Simulation summary

formula	space group	case	theory	remark	result	measured
LaAu	Cmcm	neutral La vacancy (V_La), under -0.5% of biaxial strain in the (001) plane, 24-atom cell, La-rich	PET-OMat-S (machine-learned potential)	-	formation energy 2.16 eV	-
Cd4Te3Se	P-43m	-	DFT (LDA)	-	highest zone-centre vibration of the computed cell 174.2 cm⁻¹; energy of mixing from CdSe and CdTe in the F-43m structure 10.31 meV/atom	-
NiSi (nickel monosilicide)	-	(100) thin film, about 8 Å thick	DFT-PBEsol	-	work function 4.86 eV	-
Zr₂Ni (101) surface	I4/mcm	6.0 Å film	DFT-PBE	-	work function 2.93 eV	-
ZnSiN₂ (zinc silicon nitride)	R3m	(11-20) face, 7.6 Å film	HSE06@PBE	-	ionization potential 6.39 eV	-
HfSSe	P3m1	Cl atom occupying a Se lattice site (Cl_Se) (site 1 of 4), 25% Cl	optB88-vdW	-	theoretical gap between filled and empty levels 0.000 eV	-
VMnAlC	P-6m2	-	PET-OMat-S (machine-learned potential)	-	formation energy -0.39 eV/atom	-
CdZnSSe	P3m1	Ga substituting for Zn, 1 in 9	hybrid DFT (HSE06)	doubtful	net spin moment of the cell 1 μB	-
antimonselite (antimony selenide)	-	2D form, 1 layer	TPSS	-	electron affinity 4.37 eV	Sb2Se3 (Pnma): electron affinity = 4.15 eV
CaSb₂ (calcium diantimonide)	P2₁/m	(010) face, 8.6 Å film	WC	doubtful	density of states within about 0.2 eV of the Fermi level 0.441 states/eV per atom	-
Mg3ZnCd2Te6	P31m	-	PET-OMat-S (machine-learned potential)	-	volume 34.2 Å³/atom	-
β-molybdenum digermanide (101) surface	I4/mmm	15.5 Å film	DFT-PBEsol	-	work function 4.86 eV	-
In₂AlAs₂Sb	P3m1	Sn atom occupying a Sb lattice site (Sn_Sb), under -1.6% of biaxial strain in the (0001) plane (on the ordered crystal's own axes), 1 in 4	DFT (r2SCAN)	doubtful: it includes the strain energy of another functional's geometry	substitution energy 0.57 eV	-
Si₂CGe	Pmn2₁	-	vdW-DF-C09	doubtful: it includes the strain energy of another functional's geometry	formation energy 0.31 eV/atom	-
CoPd₅I₂	I4/mmm	2D form, 1 layer	rVV10	-	mean distance to the nearest neighbour 2.756 Å; height between the outermost atoms 7.662 Å; lattice constant a 4.029 Å	-
MoP	-	(11-20) film, about 10 Å thick, with Sb for the outermost P	DFT-PBEsol	-	density of states within about 0.2 eV of the Fermi level 0.776 states/eV per atom	-